Within r2SCAN, the (20-21) surface of V2GaC MAX phase is found to have a surface energy per unit area of 2.24 J/m2.

Within r²SCAN+U, La5Mo2O12 (C2) is found to have a V/N of 15.5 Å³/atom.

Within r2SCAN, tetragonal Co3Pt2Cu3 (P4mm) is found to have a total magnetic moment per atom of 0.84 Bohr magnetons per atom.

ZrRu2O6 (P21/c) was studied in r2SCAN, where its V/N equals 11.3 Å³/atom.

triclinic ZrNb2O5 (P-1) was studied in r2SCAN, where its formation energy per atom equals -2.97 eV/atom.

Within r²SCAN+rVV10, monoclinic IrTaO5 (P2/m) is found to have a crystal density of 9.17 g/cm^3, a cohesive energy (E_coh) of 6.19 eV/atom and a DOS at the Fermi level of 0.171 per eV per atom.

Within HSE06, Zn2GeS4 (I-4) is found to have a calculated E_g (direct) of 3.11 eV.

Within r²SCAN+rVV10, Zn2OS (P3) is found to have a formation energy per atom of -1.26 eV/atom.

tetragonal HfFe2 (I4/mmm) was studied in r2SCAN, where its formation energy per atom equals -0.01 eV/atom.

Within r2SCAN, hexagonal La6MnTe2 (P-62m) is found to have a compression modulus of 37 GPa.

Within r2SCAN, tetragonal PmScSiO5 (P4/nmm) is found to have a V/N of 11.0 Å³/atom.

Within r2SCAN, hexagonal Sc9B (P6322) is found to have a formation energy per atom of -0.03 eV/atom.